Computed values

crystal	case	functional	remark	ionic polarization from formal charges [μC/cm²]
anatase-type TiO2 containing 1 interstitial Li and 1 Ti-site Y for every 8 formula units	lowest in energy of the arrangements tried, cell shape and volume relaxed, space group P1, parent anatase cell axes with a ≤ b	DFT (PBEsol)	not checked against measurements; functionals give different space groups; the cell is polar, so this may be a frozen ferroelectric's response; includes local shifts around the defects	12.6
RP-phase Sr4Ti3O10 with 4 Ca_Sr per 2 f.u.	lowest arrangement found, stress-free, space group Aea2, the ideal Ruddlesden-Popper cell's axes a ≤ b	r²SCAN+rVV10	not checked against measurements; the Ruddlesden-Popper cell can't hold tilts that may lower it; the cell is polar, so this may be a frozen ferroelectric's response; includes local shifts around the defects	8.7
SrTiO3 (perovskite, 4 f.u.) with Ca-for-Ti substitution (×1) and O vacancy (×1)	lowest-energy configuration found, zero stress, space group Cm, pseudocubic axes with a ≤ b ≤ c	r²SCAN+rVV10	not checked against measurements; the perovskite cell is partly reconstructed; an anion lies between two sites, so this means little; the cell is polar, so this may be a frozen ferroelectric's response; omits the quantum motion that keeps real SrTiO3 non-polar; includes local shifts around the defects	33.8
oxygen-deficient Ga-doped rutile TiO2 (2 Ti-site Ga and 1 O vacancy in 16 f.u.)	lowest-energy config. found, stress = 0, SG Cm, ideal rutile axes, a ≤ b	r²SCAN+rVV10	not checked against measurements; functionals disagree on how polar it is; the cell is polar, so this may be a frozen ferroelectric's response; undoped rutile TiO2 comes out much too soft; includes local shifts around the defects	4.6